rhombohedral Ca3RhO6 in R-3c, #167 | r2SCAN | formation energy per atom: -2.2 eV/atom
trigonal SrPu2O6 in P3112, #151 | r2SCAN | formation energy per atom: -3.1 eV/atom
TlF in Pbcm | r2SCAN+rVV10 | formation energy per atom: -1.9 eV/atom [expt.: formation enthalpy -324.7 kJ/mol (298 K)]
NaLi2MgF5 in Cmcm | r2SCAN | formation energy per atom: -3.3 eV/atom
LaScSb in I4/mmm | r2SCAN+rVV10 | formation energy per atom: -1.0 eV/atom
Au3Ga in Cmcm | r2SCAN | formation energy per atom: 0.0 eV/atom
orthorhombic AuCOCl in Cmcm, #63 | r2SCAN+rVV10 | formation energy per atom: -0.5 eV/atom
orthorhombic RbKSrBr4 in Imma, #74 | r2SCAN | formation energy per atom: -2.1 eV/atom
ZrCd3 in Pm-3m | r2SCAN | formation energy per atom: -0.1 eV/atom
orthorhombic CuFeO(PO4) in Pnma, #62 | r2SCANh | formation energy per atom: -1.9 eV/atom
tetragonal SrPt2As2 in P4/nmm, #129 | r2SCAN | formation energy per atom: -0.8 eV/atom
orthorhombic WMoB in Cmcm, #63 | r2SCAN | formation energy per atom: -0.3 eV/atom